Within DD-PBE0 on r2SCAN geometries, an additional ruthenium atom in the amorphous Zn2SiO4 matrix (charge +2, mean over cells) (remark: not checked against measurements; a learned potential made the glass; a lower path may be missing) is found to have an effective migration barrier over 10 Å, measured from the lowest site of 3.12 eV.
Within DD-PBE0 on r2SCAN geometries, Co interstitial in amorphous SiOCN with an H content of 11% (charge +1, mean over cells) (remark: not checked against measurements; the glass is a bond-switching model) is found to have an effective migration barrier over 10 Å, measured from the lowest site of 0.95 eV.
Within DD-PBE0 on r2SCAN geometries, a single Co atom inserted into an amorphous SiN:H network with 20 at.% H (charge 0, mean over cells) (remark: not checked against measurements; the glass is a bond-switching model) is found to have an effective migration barrier over 10 Å, measured from the lowest site of 2.18 eV.
an extra Cu atom in amorphous SiOₓ with x = 1.75 (charge 0, mean over cells) was studied in DD-PBE0 on r2SCAN geometries (remark: not checked against measurements; the glass is a bond-switching model), where its effective migration barrier over 10 Å, measured from the lowest site equals 0.62 eV.
Within r2SCAN meta-GGA, an extra molybdenum atom in organosilicate glass (SiCOH) in which every Si bears one methyl group (charge +1, mean over cells) (remark: not checked against measurements; the glass is a bond-switching model; a saddle is unconfirmed) is found to have an effective migration barrier over 10 Å, measured from the lowest site of 1.42 eV.
Within PBEsol on r2SCAN geometries, a-SiO2 of ordinary density, built by bond switching, containing one interstitial Zn atom (charge 0, mean over cells) (remark: not checked against measurements; the glass is a bond-switching model) is found to have an effective migration barrier over 10 Å, measured from the lowest site of 0.81 eV.
an interstitial Li atom in organosilicate glass (SiCOH) with one methyl per three Si atoms (charge +1, mean over cells) was studied in r2SCAN+rVV10 on r2SCAN geometries (remark: not checked against measurements; the glass is a bond-switching model), where its effective migration barrier over 10 Å, measured from the lowest site equals 0.74 eV.
an extra La atom in amorphous SiO2 with one OH group to six Si (charge +1, mean over cells) was studied in r2SCAN+rVV10 on r2SCAN geometries (remark: not checked against measurements; the glass is a bond-switching model; a saddle is unconfirmed; a lower path may be missing), where its effective migration barrier over 10 Å, measured from the lowest site equals 5.28 eV.
Within DD-PBE0 on r2SCAN geometries, an extra V atom in amorphous SiO2 (charge +1, mean over cells) (remark: the same calculation in r2SCAN missed its lab check; a learned potential made the glass) is found to have an effective migration barrier over 10 Å, measured from the lowest site of 0.79 eV.
an additional zinc atom in the amorphous Al2O3 matrix (charge +2, mean over cells) was studied in PBEsol on r2SCAN geometries (remark: not checked against measurements; a learned potential made the glass; a lower path may be missing), where its effective migration barrier over 10 Å, measured from the lowest site equals 2.44 eV.
an additional zinc atom in the amorphous TiO2 matrix (charge +2, mean over cells) was studied in DD-PBE0 on r2SCAN geometries (remark: not checked against measurements; a learned potential made the glass), where its effective migration barrier over 10 Å, measured from the lowest site equals 2.03 eV.
Within HSE06 on r2SCAN geometries, an additional aluminum atom in the amorphous La2Si2O7 matrix (charge +3, mean over cells) (remark: not checked against measurements; a learned potential made the glass; a lower path may be missing) is found to have an effective migration barrier over 10 Å, measured from the lowest site of 3.51 eV.
Within DD-PBE0 on r2SCAN geometries, Mo interstitial in amorphous SiOCN with an H content of 11% (charge 0, mean over cells) (remark: not checked against measurements; the glass is a bond-switching model; a lower path may be missing; an electronic state is unsure) is found to have an effective migration barrier over 10 Å, measured from the lowest site of 3.05 eV.
Within PBEsol on r2SCAN geometries, an extra aluminum atom in porous organosilicate glass (SiCOH) with a 2:3 methyl-to-Si ratio (charge 0, mean over cells) (remark: not checked against measurements; the glass is a bond-switching model; a lower path may be missing) is found to have an effective migration barrier over 10 Å, measured from the lowest site of 2.15 eV.
an interstitial metal atom, Ir, in organosilicate low-k dielectric (SiCOH) with [CH3]/[Si] = 2/3 (charge +1, mean over cells) was studied in HSE06 on r2SCAN geometries (remark: not checked against measurements; the glass is a bond-switching model; a saddle is unconfirmed; a lower path may be missing), where its effective migration barrier over 10 Å, measured from the lowest site equals 3.07 eV.
Within PBEsol on r2SCAN geometries, an additional sodium atom in the amorphous Si2N2O matrix (charge +1, mean over cells) (remark: not checked against measurements; a learned potential made the glass; the guest binds to a flaw of the glass in some cells) is found to have an effective migration barrier over 10 Å, measured from the lowest site of 2.46 eV.